Computed values

Formula; Case; Functional; Remark; ¹¹⁵In quadrupole coupling C_Q (eQV_zz/h) [MHz]
amorphous form of InGaZnO₄; "In atom (bonded to 6 O; 3.37 Å from the defect) at interstitial H (charge -1; as H on metal; nearest metals Ga at 1.6 Å, In at 2.1 Å, In at 2.7 Å, Zn at 3.3 Å and In at 3.4 Å)"; HSE06 on r2SCAN geometries; "such values missed their lab check, which had only other elements; a learned potential made the glass; usually not the lowest form at this charge"; 132